Simulation summary

| Formula | Space group | Case | Method | net magnetization [μB/atom] |
|---|---|---|---|---|
| cubic GaNiPtRh | F$\bar{4}$3m | biaxially strained by +2.25% in the (110) plane | r2SCAN | 0.3 |